Computed values

compound, space group, case, theory, remark, result
zinc blende Ge0.5Si0.5, -, Er at the Si position, DFT-r2SCAN, -, Bader charge on Er for defect charge state q = +1 1.52 e; Bader charge on Er for defect charge state q = 0 1.56 e; Bader charge on Er for defect charge state q = -1 1.59 e
ordered Hf0.5Zr0.5O2, Cmmm, Er at the Hf position, DFT-r2SCAN, -, Bader charge on Er for defect charge state q = -1 2.22 e
tetragonal zirconium oxide, -, Er at the Zr position, DFT-r2SCAN, this charge state isn't settled, Bader charge on Er for defect charge state q = +1 2.22 e
hexagonal lanthanum(III) oxide, P-3m1, Er at the La position, DFT-r2SCAN, "may be far off, from a poor partition", Bader charge on Er for defect charge state q = +2 2.15 e; Bader charge on Er for defect charge state q = 0 2.15 e; Bader charge on Er for defect charge state q = -1 2.14 e